Calculated properties

## thermal ALD of Ti5Si3 on Si/Ti-terminated Ti5Si3(0001) from Ti(CH3)2Cp2, then SiH2Cl2, doses: 10 Pa for 2 s then 100 Pa for 10 s, with 5 s purges
a mean-field microkinetic model on optB88-vdW//rev-vdW-DF2 (worse than guessing on published processes) results
remark: this model missed its lab check; the model has no sink for the precursor's carbon, so any that stays limits growth; some by-products' volatility is assumed; no growth of Ti5Si3, with solid TiCl3 favoured; that may be false, as this functional puts deposition too far uphill
net Si growth per cycle (100 °C): 0.00 atoms/nm²
net Ti growth per cycle (100 °C): 0.00 atoms/nm²

## reaction Al(C2H5)2(dmap)* → Al(C2H5)(dmap)* + C2H5* on Al/Cu-terminated η2-CuAl(001) (axes b < c < a), dmap: 1-dimethylamino-2-propoxide
r2SCAN+rVV10//rev-vdW-DF2 results
remark: this method puts whole depositions too far uphill
reaction energy (each species adsorbed separately): -0.06 eV

## SiO$_{2}$(101) (α-cristobalite, 4.9 single silanols/nm²), band of the O-H stretch of hydrogen-bonded OH bonded to Si (the higher in wavenumber of 2 such; one mode per cell) at the reacting site before the step Ge-O-H* + Hf(NMe2)4 → Ge-O-Hf(NMe2)3* + HNMe2 (earlier: GeCl4 binds at O-H and loses Cl as HCl, then H2O replaces the grafted group's Cl with OH, releasing HCl (three times)), 1.6 nm² cell
rev-vdW-DF2 results
remark: such values missed their lab check in r2SCAN+rVV10
harmonic wavenumber: 3468 cm-1

## NbN (space group P-6m2), La migration by the vacancy mechanism, on Nb's site, paired with a vacancy of Nb
PBEsol on r2SCAN geometries results
remark: not checked against measurements; activation energies built on it missed their lab check
migration barrier (within the (001) plane): 3.62 eV
upper bound on the migration barrier (in all three dimensions): 3.80 eV
top of the highest hop in which the guest moves (above the lowest guest-vacancy pair): 1.37 eV

## free-standing (11$\bar{2}$0) film of hexagonal La$_{2}$O$_{3}$, space group P-3m1, 8 cation layers thick, indexed on a 3.9 × 3.9 × 6.1 Å cell, with 4 H2O taken up on each face per 41 Å² cell
r2SCAN+rVV10 results
remark: not checked against measurements; some molecules are loosely bound and turn easily; sensitive to the arrangement of H
mean bond length of O bound to 3 cations (at the face with the lower vacuum level): 2.28 Å
mean Bader charge of O bound to 3 cations (at the face with the lower vacuum level): -1.32 e
mean bond length of OH bound to 1 cation (at the face with the lower vacuum level): 2.50 Å
mean Bader charge of OH bound to 1 cation (at the face with the lower vacuum level): -0.73 e
mean bond length of OH bound to 2 cations (at the face with the lower vacuum level): 2.52 Å
mean Bader charge of OH bound to 2 cations (at the face with the lower vacuum level): -0.74 e

## Ga$_{2}$O$_{3}$ (space group No. 167), corundum-type structure, in tension along [2-1-10], other stresses relaxed
DFT-r2SCAN results
lowest phonon frequency (over a small supercell's wavevectors without the translations, negative if imaginary, at 7.5% tensile strain): 2.89 THz
lowest phonon frequency (over a small supercell's wavevectors without the translations, negative if imaginary, at 10% tensile strain): 2.23 THz

## bixbyite In$_{2}$O$_{3}$ (space group No. 206), Se$_\text{O}$ defect, net spin 1 μB at charge +1 and 0 μB at charge 0
HISS + one-dimensional multiphonon theory with HSE06 coupling results
remark: one charge is never the lowest (negative U); the host also self-traps holes; from an extrapolated curve; depends on where the coupling is taken; such values missed their lab check badly, and real capture can be far faster
direct multiphonon capture cross-section at 300 K (hole capture at charge 0): 1.4e-17 cm²

## polar orthorhombic (Pca21) Hf0.25Zr0.75O2 with Si on 3.12% of the cation sites, stress-free, one quasi-random Zr24Hf7SiO64 cell, single domain, axis 1 the long one and 3 along the polarization as counted from fluorite
DFT-r2SCAN results
remark: not checked against measurements
elastic constant C11: 313 GPa
elastic constant C22: 375 GPa
elastic constant C33: 380 GPa
elastic constant C23: 125 GPa
elastic constant C13: 92 GPa
elastic constant C12: 117 GPa

## amorphous gallium zinc oxide with an atomic Ga:Zn ratio of 2:1, O atom (bonded to 2 Ga and 1 Zn; 3.02 Å from the defect) at interstitial H (charge +1; as a hydroxyl; nearest metals Ga at 2.4 Å, Ga at 2.5 Å, Zn at 2.5 Å, Ga at 2.6 Å and Ga at 3.4 Å)
DFT-r2SCAN results
remark: such values missed their lab check; a learned potential made the glass; includes a lasting rearrangement of the glass
quadrupole coupling C_Q of ¹⁷O: 4.44 MHz
field-gradient asymmetry η: 0.44

## monoclinic As2Se3 (space group P21/c), Cd on As's site, on the 4e site with 3 Se neighbours at a mean 2.42 Å
DD-RSH-CAM results
remark: this method missed its lab check
transition level above valence band (+1/-1): 0.76 eV
transition level below conduction band (+1/-1): 1.39 eV

## an antiparallel bilayer of H-WTe2 on GaS in AbbA BaB stacking, sites lettered from the bottom, anions in capitals, strained to a common lattice
DFT (LDA) results
remark: not checked against measurements
valence band maximum relative to the vacuum above: -5.027 eV
conduction band minimum relative to the vacuum above: -3.971 eV

## ZB InP, Be$_\text{In}$-V$_\text{In}$ complex, in the lowest form on its migration path
DFT-HSE06 results
remark: the pair may not be bound; the same calculation in r2SCAN missed its lab check
relaxation volume (charge -4, Fermi level at the valence band top): -38.5 Å³
relaxation volume (charge -4, Fermi level at the conduction band bottom): -95.3 Å³

## nitrided SiO2 on 4H-SiC(11-20), C on Si's site (charge 0; 2.3 Å into the 4H-SiC from the interface; nearest its centre are C at 0.0 Å, N at 1.6 Å and C at 1.6 Å) in a stack
PBEsol on HSE06 geometries results
remark: atoms' shifts narrowly missed their lab check; one small model of the interface
initial-state N 1s binding-energy shift caused by the defect (one atom 1.6 Å from the defect's centre): 0.54 eV
initial-state C 1s binding-energy shift caused by the defect (one atom 1.6 Å from the defect's centre): 0.76 eV
initial-state C 1s binding-energy shift caused by the defect (mean over 2 atoms 1.7 Å from the defect's centre): 0.76 eV
initial-state Si 2p binding-energy shift caused by the defect (mean over 2 atoms 2.9 Å from the defect's centre): 0.06 eV
initial-state Si 2p binding-energy shift caused by the defect (mean over 2 atoms 3.0 Å from the defect's centre, the lower in value of 2 sorts there): -0.03 eV
initial-state Si 2p binding-energy shift caused by the defect (mean over 3 atoms 3.0 Å from the defect's centre, the higher in value of 2 sorts there): 0.04 eV

## MoI$_{4}$/SiHCl$_{3}$/H$_{2}$ thermal ALD of MoSi$_{2}$ on Mo/Si-terminated tetragonal MoSi$_{2}$(110), doses: 10 Pa for 2 s then 100 Pa for 10 s then 100 Pa for 10 s, with 5 s purges
a mean-field microkinetic model on rev-vdW-DF2 (worse than guessing on published processes) results
remark: this model missed its lab check; growth from the precursor alone may be false; some by-products' volatility is assumed; self-limited growth; the outcome rests on a by-product's vapour pressure, which is very unsure
net Mo growth per cycle (400 °C): 5.8 atoms/nm²
net Si growth per cycle (400 °C): 12 atoms/nm²

## amorphous In-Ga-Zn oxide (In:Ga:Zn = 2:1:2), O atom (bonded to 1 In, 1 Ga and 1 Zn; to 1 In, 1 Ga and 2 Zn without the defect; 2.67 Å from the defect) at an O vacancy holding one H (charge +1; as H on metal; the missing O was bonded to 1 In, 1 Ga and 1 Zn; nearest metals Ga at 1.9 Å, Zn at 2.2 Å, Zn at 2.7 Å, In at 3.0 Å and Ga at 3.7 Å)
HSE06 on r2SCAN geometries results
remark: such values missed their lab check; a learned potential made the glass; the sign means little, as η is near 1
quadrupole coupling C_Q of ¹⁷O: 4.95 MHz

## the aqueous cleavage of the Hf-O bond of Hf(OH)3-OSi(OH)3 (a cluster model of a silicate of Hf) by H3PO4, 3 further explicit waters, etchant at 1 mol/L, a path on which the metal first binds the new group
r2SCAN-D4/SMD//B3LYP-D4 results
remark: this method missed its lab check; includes the metal's uptake of water; the metal may hold too few waters; forms with a further bridge, which can be much lower, were left out
Gibbs energy of the product complex relative to the separated reactants (25 °C): -72.6 kJ/mol

## clean m-ZrO$_{2}$($\bar{1}$11), Cl atom (bonded to 3 Zr of the surface) of the adsorbed product of the step SiCl3* → SiCl2* + Cl* (earlier: Si2Cl6 dissociates at its bond to SiCl3; SiCl3 = trichlorosilyl), coverage 0.75 per nm²
r2SCAN on r2SCAN+rVV10 geometries results
remark: the product may have lower forms
Bader charge of Cl (ground state): -0.70 e
Bader charge of Cl (with the core hole, counting its charge): 0.00 e
adsorbate's gain of Bader electrons with the core hole (which overstates the charge transfer): 0.23

## a free-standing (011) film of 8 cation layers cut from polar orthorhombic (Pca21) HfO2, polar axis c, with 3 × (O replaced by 2 F) on each face per 37 Å² cell
r2SCAN+rVV10 results
remark: not checked against measurements
change from the bulk in the spacing between cation layers 7 and 8 (counted from the polarization's positive face): -4.8 %

## near-interfacial V_O defect containing 2 added H atoms, m-HfO$_{2}$(001) on a-SiO$_{2}$, 6.2 Å into the amorphous SiO2 from interface 1
TASK results
remark: one site in one model; the passivant doesn't stay bonded at the defect; includes a wider rearrangement of the stack; an unsure charge correction; the same calculation in HSE06 missed its lab check
transition level above valence band of monoclinic HfO2 (+4/0): 2.36 eV

## Si$_{2}$Cl$_{6}$* on Si-terminated C54-TiSi$_{2}$(111) precovered by Br* at 8.8 nm⁻², 1.36 nm² cell
rev-vdW-DF2 results
remark: the surface itself rearranges; the layer rearranges into a lower form than its reference; the search may have missed a lower arrangement of the layer; may include a further rebuilding of the surface; the layer is metastable
net Bader charge on the adsorbate: -0.01 e
work function change on adsorption: -0.01 eV
highest harmonic wavenumber of the adsorbate: 584 cm-1

## amorphous indium gallium oxide with an atomic In:Ga ratio of 1:5, O atom (bonded to 3 Ga; 3.06 Å from the defect) at an O vacancy (charge +2; the missing O was bonded to 4 Ga; nearest metals Ga at 2.2 Å, Ga at 2.3 Å, Ga at 3.1 Å, Ga at 3.1 Å and Ga at 3.1 Å)
DFT-r2SCAN results
remark: such values missed their lab check; a learned potential made the glass; includes a lasting rearrangement of the glass
quadrupole coupling C_Q of ¹⁷O: 4.26 MHz
field-gradient asymmetry η: 0.77

## the reaction Pt(MeCp)(CH3)3(g) + 18 N2O(g) → Pt(s) + 9 CO2(g) + 8 H2(g) + 18 N2(g)
ωB97M(2) with measured sublimation enthalpies results
remark: the same calculation in ωB97M-V missed its lab check
reaction enthalpy at 298 K: -53.71 eV

## slab model of the orthorhombic Pbcn Hf$_{0.5}$Zr$_{0.5}$O$_{2}$ (101) surface (free-standing, 8 cation layers), indexed on a 4.9 × 5.7 × 5.2 Å cell, Hf and Zr in alternate planes, with 2 H2O taken up on each face per 41 Å² cell
PBEsol on r2SCAN+rVV10 geometries results
remark: not checked against measurements; it may have no barrier to the lower form; sensitive to the arrangement of H; only metastable
magnitude of the difference between its faces' vacuum levels: 0.12 eV

## monoclinic ZrO$_{2}$(010) sandwiched between TiN(001) electrodes with an excess of 5.5 O atoms/nm², Zr atom (bonded to 6 O at 2.04 to 2.26 Å and 1 F at 2.21 Å; bonded to the added F; 3.4 Å into the monoclinic ZrO2(010) from the electrode's outer plane) at interstitial F (2.1 Å into the monoclinic ZrO2(010) from the electrode's outer plane) in a stack
DFT-r2SCAN results
remark: one small model of the interface; includes a wider rearrangement of the stack
Bader charge of Zr (ground state): 2.69 e
gain of electrons on the atom with a core hole (in the bands within about 1 eV of the Fermi level): 0.45